Relaxed structures from a DFT study of N on P's site at the In core of the 30° Shockley partial in InP (F-43m)

They can include metastable forms and reference structures, such as a clean host or a free molecule. Learned potentials proposed many of the starting structures, and made any amorphous part.

The defect in the dipole's cell (In288NP287), relaxed in r2SCAN:
576
Lattice="22.3452 -20.4671 0.9988 21.172 20.4671 -0.9253 0 0 16.707" pbc="T T T"
P 13.016 9.791 -0.407
In 27.539 7.215 -0.257
P 27.491 9.771 -0.258
In 15.447 10.621 -0.277
In 29.889 10.64 -0.343
P 25.131 6.381 -0.196
P 17.949 6.469 -0.228
In 20.308 7.538 -0.195
N 20.286 9.782 -0.204
In 22.403 10.526 -0.201
P 22.644 13.103 -0.16
P 15.478 13.186 -0.247
In 17.905 14.037 -0.167
In 25.057 13.982 -0.197
In 25.217 3.828 -0.136
P 17.97 16.592 -0.073
P 25.111 16.552 -0.113
In 20.39 17.466 -0.053
In 22.935 0.432 0.025
In 15.87 0.473 0.034
P 13.533 -0.463 0.139
In 27.997 -2.977 0.235
In 13.551 -3.023 0.293
P 30.533 -7.226 0.392
P 32.978 -3.741 0.369
In 11.171 -6.567 0.484
In 32.954 -6.32 0.484
P 11.229 -4.049 0.494
P 8.73 -7.285 0.62
In 6.328 -3.027 0.739
In 35.42 -2.929 0.852
P 6.391 -0.458 0.874
In 4.063 0.469 0.996
P 42.966 -0.443 1.103
In 40.57 0.418 1.172
P 4.41 3.003 1.248
P 35.623 -0.397 1.283
In 6.862 3.835 1.307
P 6.926 6.392 1.422
In 35.927 3.882 1.519
P 9.978 -0.639 1.632
P 35.968 6.435 1.558
In 9.364 7.21 1.617
In 19.223 10.528 1.632
P 11.898 2.925 1.717
P 33.521 3.126 1.688
In 31.141 7.285 1.7
P 31.116 9.832 1.727
In 11.81 10.674 1.665
In 14.308 3.832 1.844
P 14.249 6.387 1.762
P 28.757 6.386 1.825
In 16.671 7.235 1.844
P 16.739 9.787 1.778
P 23.816 9.781 1.834
In 26.244 10.621 1.809
In 28.824 3.826 1.887
In 21.578 3.885 1.941
P 21.491 6.457 1.853
In 23.922 7.231 1.896
P 19.123 13.107 1.876
P 26.287 13.175 1.874
In 21.502 14.04 1.927
P 31.264 -0.453 1.978
P 19.183 2.996 1.952
P 26.424 2.973 1.956
P 21.568 16.595 2.029
In 23.977 17.461 1.998
P 24.171 -0.43 2.109
In 12.245 0.413 2.143
In 19.347 0.443 2.131
In 26.574 0.419 2.07
P 16.948 -0.416 2.183
P 19.531 -17.488 2.3
In 21.937 -16.622 2.252
P 22.007 -14.062 2.336
In 24.423 -13.209 2.342
In 21.994 -6.388 2.339
P 21.927 -3.832 2.262
In 17.101 -2.972 2.297
In 24.34 -2.983 2.271
In 33.51 0.659 2.334
In 17.199 -13.195 2.398
P 17.199 -10.639 2.426
P 24.448 -10.649 2.373
In 19.608 -9.792 2.376
In 26.87 -9.803 2.418
P 19.582 -7.235 2.357
P 26.857 -7.244 2.386
In 14.748 -6.402 2.446
P 14.707 -3.843 2.407
P 29.233 -3.837 2.358
In 31.655 -2.95 2.394
In 29.281 -6.394 2.461
In 9.957 -3.106 2.475
P 31.739 -10.682 2.562
In 12.364 -9.822 2.565
P 12.352 -7.27 2.608
P 34.17 -7.218 2.6
In 7.517 -6.443 2.713
In 36.606 -6.402 2.823
P 7.553 -3.891 2.775
In 7.825 0.426 2.801
P 36.663 -3.844 2.922
In 39.111 -3.019 3.024
P 2.978 -0.445 3.101
P 39.374 -0.469 3.243
In 0.59 0.432 3.164
In 36.983 0.368 3.354
P 8.139 2.928 3.377
P 37.1 2.954 3.572
In 10.596 3.729 3.744
P 10.592 6.314 3.727
In 34.771 7.265 3.664
In 32.378 3.985 3.805
P 32.34 6.514 3.793
In 13.01 7.219 3.833
P 13.053 9.791 3.757
In 29.892 10.653 3.819
P 17.891 6.38 3.946
In 27.546 7.239 3.911
P 20.282 9.782 3.886
P 27.48 9.795 3.893
In 15.497 10.633 3.868
P 15.472 13.192 3.919
P 15.526 2.973 3.97
P 22.796 3.004 4.042
P 30.033 2.968 3.963
In 17.951 3.826 4.028
In 25.209 3.827 4.033
P 25.142 6.383 3.974
In 20.315 7.231 3.982
In 22.694 10.623 3.97
P 22.711 13.186 4.008
In 17.911 13.986 3.977
In 25.115 14.048 3.98
In 30.121 0.388 4.106
P 17.959 16.557 4.101
P 25.19 16.611 4.061
In 20.366 17.456 4.126
P 20.578 -0.428 4.205
P 27.729 -0.449 4.197
In 15.659 0.428 4.236
In 22.966 0.445 4.18
P 23.134 -17.476 4.338
In 25.553 -16.611 4.343
In 20.718 -2.981 4.345
In 18.318 -16.632 4.398
P 25.632 -14.053 4.435
In 20.797 -13.209 4.43
P 23.207 -7.24 4.436
In 18.375 -6.392 4.448
P 18.316 -3.836 4.378
P 25.561 -3.84 4.379
In 27.983 -2.991 4.42
P 13.22 -0.435 4.368
P 18.389 -14.067 4.474
In 28.057 -13.205 4.502
P 20.812 -10.648 4.463
P 28.099 -10.642 4.518
In 15.995 -9.8 4.526
In 23.228 -9.798 4.458
P 15.971 -7.247 4.517
In 25.627 -6.397 4.464
P 32.993 -3.73 4.544
In 13.471 -2.987 4.474
P 13.594 -10.657 4.62
In 30.529 -9.794 4.631
P 30.538 -7.22 4.569
In 11.104 -6.364 4.668
In 32.96 -6.313 4.66
P 11.053 -3.77 4.686
P 8.72 -7.26 4.792
In 6.432 -3.001 4.907
In 35.462 -2.975 5.023
P 6.741 -0.441 4.997
In 4.296 0.427 5.136
In 33.595 0.652 5.133
P 42.886 -0.45 5.292
In 40.497 0.423 5.375
P 4.449 2.983 5.413
P 35.841 -0.476 5.486
In 6.887 3.819 5.463
P 6.939 6.383 5.584
In 35.953 3.89 5.679
P 35.975 6.44 5.741
In 9.372 7.21 5.785
In 11.829 10.673 5.828
P 11.841 2.887 5.925
P 33.564 3.104 5.863
P 14.233 6.36 5.945
In 31.132 7.297 5.898
P 31.105 9.841 5.902
In 14.273 3.796 6.033
In 28.808 3.833 6.027
P 28.747 6.394 5.995
In 16.662 7.212 6.023
P 16.663 9.772 5.991
In 19.083 10.618 6.013
In 26.3 10.62 6.012
P 19.187 2.978 6.126
P 26.41 2.974 6.127
In 21.598 3.828 6.141
P 21.521 6.382 6.078
In 23.934 7.222 6.066
P 23.892 9.777 6.058
P 19.106 13.173 6.086
P 26.294 13.174 6.058
In 21.517 14.04 6.103
P 31.469 -0.381 6.182
P 21.578 16.599 6.193
In 23.985 17.478 6.158
P 16.965 -0.437 6.281
P 24.138 -0.431 6.295
In 19.359 0.428 6.268
In 26.533 0.42 6.27
In 21.924 -16.617 6.431
P 21.921 -3.834 6.448
In 24.333 -2.983 6.45
P 19.515 -17.485 6.477
P 22.002 -14.058 6.514
In 24.416 -13.197 6.52
P 24.451 -10.638 6.549
P 19.578 -7.235 6.542
In 21.991 -6.39 6.521
P 14.705 -3.859 6.533
P 29.26 -3.813 6.532
In 17.098 -2.989 6.454
In 17.205 -13.192 6.576
P 17.198 -10.636 6.612
In 19.607 -9.792 6.557
In 26.875 -9.792 6.599
P 26.868 -7.23 6.564
In 14.751 -6.415 6.604
In 29.295 -6.376 6.638
In 31.685 -2.906 6.572
In 12.102 0.403 6.564
P 31.754 -10.682 6.731
In 12.358 -9.829 6.698
P 12.351 -7.279 6.696
P 34.176 -7.22 6.774
In 7.521 -6.452 6.905
In 9.925 -3.103 6.916
In 36.613 -6.411 7.013
P 7.526 -3.905 6.998
P 36.657 -3.855 7.126
In 39.101 -3.021 7.2
P 3.009 -0.427 7.19
In 7.683 0.448 7.231
In 0.612 0.433 7.279
P 39.319 -0.463 7.461
In 36.928 0.44 7.607
P 8.092 2.968 7.581
P 9.932 -0.63 7.742
P 37.103 2.998 7.761
In 34.756 7.278 7.84
In 10.562 3.747 7.942
P 10.58 6.326 7.907
P 13.024 9.789 7.949
In 32.361 3.903 7.953
P 32.345 6.459 7.96
In 13.003 7.217 8.011
In 29.898 10.64 8.011
P 15.554 2.975 8.143
P 29.992 3.004 8.128
P 17.894 6.387 8.126
In 27.543 7.219 8.097
P 20.275 9.788 8.148
P 27.502 9.775 8.096
In 15.454 10.626 8.08
P 15.478 13.185 8.107
In 30.174 0.455 8.21
P 22.804 2.974 8.245
In 17.967 3.837 8.198
In 25.213 3.82 8.218
P 25.137 6.375 8.157
In 20.31 7.233 8.162
In 22.689 10.628 8.151
P 22.7 13.184 8.192
In 17.904 14.025 8.184
In 25.104 14.035 8.156
P 25.131 16.591 8.24
P 27.779 -0.43 8.344
P 17.975 16.583 8.28
In 20.395 17.463 8.299
P 20.531 -0.43 8.393
In 15.857 0.442 8.387
In 22.935 0.421 8.378
P 23.141 -17.476 8.503
In 25.563 -16.613 8.5
In 20.697 -2.982 8.524
P 13.52 -0.481 8.493
In 18.332 -16.624 8.585
P 25.637 -14.054 8.6
In 20.8 -13.206 8.611
P 20.818 -10.646 8.64
In 23.232 -9.794 8.636
P 23.214 -7.236 8.613
In 18.358 -6.391 8.628
In 25.632 -6.385 8.639
P 18.29 -3.833 8.559
P 25.571 -3.826 8.554
In 13.546 -3.037 8.647
In 27.995 -2.975 8.589
P 18.393 -14.062 8.654
In 28.066 -13.217 8.668
P 28.108 -10.651 8.691
In 15.973 -9.798 8.704
P 15.948 -7.24 8.7
P 30.54 -7.226 8.746
P 32.985 -3.744 8.723
P 13.559 -10.631 8.799
In 30.54 -9.8 8.804
In 11.171 -6.571 8.838
In 32.964 -6.325 8.838
P 11.224 -4.054 8.847
P 8.731 -7.285 8.973
In 6.346 -3.005 9.093
In 35.43 -2.937 9.206
P 6.396 -0.441 9.228
In 4.062 0.471 9.349
P 42.969 -0.446 9.456
In 40.571 0.408 9.526
P 35.627 -0.404 9.637
P 4.411 3.006 9.601
In 6.863 3.837 9.661
P 6.928 6.394 9.776
In 35.928 3.878 9.871
P 35.967 6.432 9.91
P 9.976 -0.639 9.986
P 33.521 3.123 10.04
In 9.367 7.21 9.972
In 11.826 10.671 10.029
P 11.893 2.922 10.072
P 14.248 6.383 10.119
In 31.139 7.287 10.057
P 31.11 9.833 10.092
In 14.303 3.826 10.199
In 28.82 3.828 10.243
P 28.754 6.39 10.183
In 16.674 7.223 10.209
In 23.932 7.224 10.246
P 16.668 9.78 10.187
P 23.894 9.78 10.237
In 26.302 10.625 10.195
P 26.301 13.182 10.23
P 31.265 -0.454 10.329
P 19.18 2.978 10.308
P 26.419 2.974 10.313
In 21.592 3.829 10.326
P 21.519 6.383 10.258
In 19.086 10.624 10.279
P 19.103 13.179 10.283
In 21.514 14.041 10.294
In 26.571 0.42 10.426
P 21.571 16.599 10.386
In 23.979 17.469 10.355
P 16.943 -0.427 10.538
P 24.165 -0.424 10.472
In 12.244 0.41 10.497
In 19.343 0.43 10.488
In 21.936 -16.623 10.605
P 21.925 -3.831 10.618
In 24.336 -2.978 10.628
P 19.531 -17.495 10.653
P 22.007 -14.063 10.689
In 24.423 -13.209 10.695
P 24.45 -10.649 10.724
In 19.606 -9.793 10.729
P 19.58 -7.236 10.712
P 26.858 -7.242 10.738
In 21.993 -6.388 10.693
P 29.234 -3.837 10.709
In 17.098 -2.98 10.653
In 31.656 -2.952 10.745
In 33.513 0.655 10.684
In 17.198 -13.196 10.751
P 17.196 -10.64 10.779
In 26.872 -9.803 10.768
In 14.746 -6.407 10.802
In 29.283 -6.394 10.813
P 14.704 -3.849 10.762
In 9.961 -3.105 10.831
P 31.75 -10.682 10.92
In 12.359 -9.823 10.923
P 12.349 -7.272 10.964
P 34.177 -7.222 10.958
In 7.528 -6.437 11.07
P 7.558 -3.885 11.13
In 36.615 -6.411 11.189
In 7.828 0.431 11.158
P 36.669 -3.852 11.28
In 39.122 -3.039 11.386
P 2.978 -0.439 11.457
In 0.588 0.432 11.518
P 39.38 -0.484 11.6
In 36.99 0.36 11.707
P 8.139 2.932 11.733
P 37.102 2.949 11.924
In 34.772 7.264 12.017
In 10.598 3.729 12.101
P 10.592 6.314 12.083
P 32.341 6.513 12.147
P 13.051 9.79 12.141
In 32.379 3.983 12.156
In 13.01 7.219 12.19
In 29.894 10.654 12.194
P 15.526 2.973 12.324
P 30.034 2.967 12.315
P 17.891 6.381 12.311
P 25.143 6.385 12.335
In 20.314 7.231 12.345
In 27.547 7.241 12.274
P 27.483 9.796 12.295
In 15.495 10.63 12.292
In 22.695 10.623 12.333
P 15.472 13.19 12.296
In 25.116 14.049 12.331
P 22.796 3.009 12.442
In 17.951 3.827 12.379
In 25.21 3.829 12.394
P 20.283 9.783 12.41
P 22.711 13.187 12.373
In 17.909 13.983 12.401
P 25.191 16.611 12.415
In 30.122 0.387 12.457
P 17.96 16.554 12.486
In 20.367 17.455 12.484
P 20.578 -0.426 12.564
P 27.73 -0.449 12.551
In 15.659 0.428 12.59
In 22.966 0.449 12.553
P 23.133 -17.476 12.692
In 18.319 -16.634 12.749
In 25.552 -16.611 12.697
P 18.316 -3.835 12.735
P 25.561 -3.839 12.733
In 20.718 -2.98 12.701
P 13.22 -0.435 12.723
P 18.389 -14.069 12.826
P 25.631 -14.053 12.788
In 20.796 -13.21 12.783
P 20.812 -10.648 12.815
In 23.228 -9.798 12.809
P 23.207 -7.24 12.789
In 18.375 -6.391 12.803
In 25.627 -6.396 12.815
In 13.471 -2.987 12.829
In 27.984 -2.992 12.773
In 28.057 -13.206 12.855
P 28.098 -10.643 12.87
In 15.996 -9.8 12.88
P 15.972 -7.247 12.873
P 30.538 -7.221 12.921
P 32.994 -3.73 12.896
P 13.595 -10.658 12.975
In 30.528 -9.794 12.982
In 11.105 -6.364 13.026
In 32.96 -6.313 13.013
P 11.053 -3.771 13.043
P 8.721 -7.259 13.153
In 6.433 -3.001 13.26
In 35.462 -2.976 13.376
P 6.741 -0.441 13.351
In 4.296 0.426 13.493
In 33.597 0.65 13.483
P 42.887 -0.451 13.648
In 40.498 0.422 13.729
P 35.843 -0.477 13.839
P 4.447 2.982 13.767
In 6.886 3.817 13.819
P 6.937 6.381 13.938
In 35.955 3.889 14.029
P 35.977 6.439 14.093
In 9.368 7.209 14.139
P 33.566 3.102 14.214
In 11.808 10.676 14.191
P 11.848 2.891 14.282
P 14.237 6.366 14.301
In 31.135 7.295 14.254
P 31.115 9.839 14.266
In 14.281 3.802 14.39
In 28.813 3.831 14.382
P 28.751 6.391 14.353
In 16.661 7.226 14.389
In 23.926 7.23 14.416
P 16.742 9.779 14.399
In 26.243 10.617 14.397
P 26.28 13.169 14.414
P 31.471 -0.382 14.533
P 19.19 2.996 14.482
P 26.415 2.974 14.484
In 21.583 3.886 14.527
P 21.495 6.458 14.481
P 23.814 9.779 14.462
P 19.126 13.107 14.495
In 21.507 14.041 14.471
In 23.985 17.471 14.515
P 16.969 -0.425 14.637
In 19.363 0.443 14.625
In 26.537 0.42 14.626
P 21.577 16.596 14.551
P 24.143 -0.433 14.658
In 19.224 10.525 14.661
P 19.515 -17.485 14.83
In 21.923 -16.617 14.785
P 21.923 -3.833 14.803
In 17.1 -2.979 14.81
In 24.335 -2.985 14.807
P 22.001 -14.058 14.867
In 17.207 -13.192 14.928
In 24.415 -13.198 14.873
P 24.449 -10.639 14.901
In 19.609 -9.792 14.91
In 26.873 -9.793 14.95
P 19.58 -7.235 14.896
P 26.867 -7.232 14.915
In 21.992 -6.39 14.875
P 14.709 -3.853 14.888
P 29.26 -3.814 14.883
In 31.684 -2.907 14.922
In 12.104 0.406 14.918
P 17.201 -10.636 14.964
In 14.753 -6.41 14.959
In 29.293 -6.376 14.989
P 31.739 -10.683 15.088
In 12.365 -9.827 15.055
P 12.355 -7.277 15.052
P 34.168 -7.218 15.131
In 7.511 -6.458 15.262
In 9.921 -3.105 15.272
In 36.603 -6.406 15.378
P 7.521 -3.91 15.353
P 36.651 -3.849 15.484
P 3.01 -0.432 15.546
In 39.092 -3.006 15.563
In 0.613 0.432 15.634
In 7.68 0.442 15.587
P 39.315 -0.452 15.818
P 8.092 2.962 15.936
In 36.923 0.447 15.96
P 9.934 -0.63 16.094
P 37.101 3.003 16.115
In 34.76 7.278 16.193
In 10.562 3.746 16.296
In 32.365 3.901 16.305
P 10.578 6.325 16.261
P 32.35 6.456 16.313
In 13 7.22 16.364
P 15.587 3.015 16.498
P 29.998 3.001 16.481
In 30.178 0.453 16.563
P 22.806 2.989 16.599
In 18.005 3.901 16.552
P 20.533 -0.423 16.747
P 27.783 -0.433 16.697
P 23.141 -17.477 16.856
In 18.331 -16.622 16.937
In 25.562 -16.614 16.854
P 18.293 -3.828 16.912
P 25.575 -3.831 16.907
In 20.7 -2.977 16.877
P 18.394 -14.06 17.007
P 25.634 -14.056 16.954
In 20.8 -13.205 16.964
In 28.063 -13.219 17.022
P 28.098 -10.653 17.045
P 20.819 -10.646 16.994
In 23.233 -9.795 16.99
P 23.215 -7.237 16.966
In 18.36 -6.386 16.981
In 25.634 -6.389 16.992
In 15.98 -9.795 17.057
P 15.952 -7.237 17.053
P 13.568 -10.631 17.152
In 30.526 -9.799 17.158
